La2YLuO6 in No. 6, at the lattice parameters of La2YScO6; DFT-PBE (remark: doubtful); average Lu-site bond length (5 nearest neighbors): 2.151 Å